First-principles data

β-RbMnCl3·2H2O | r2SCAN+U (remark: has imaginary modes) | largest imaginary phonon frequency: -20 cm^-1 | ω_max: 3658 cm^-1 | highest LO phonon frequency at Γ: 3658 cm^-1
tetragonal barium carbide (space group I4/mmm, tetragonal) | DFT (r2SCAN) (remark: has imaginary modes) | largest imaginary phonon frequency: -105 cm^-1 | ω_max: 1895 cm^-1
Tl3BiCl6 (space group P42/m, tetragonal) | r2SCAN+rVV10 (remark: has imaginary modes) | largest imaginary phonon frequency: -19 cm^-1 | ω_max: 265 cm^-1
BaSn3S4 (space group Cmcm, orthorhombic) | r2SCAN+rVV10 (remark: has imaginary modes) | largest imaginary phonon frequency: -112 cm^-1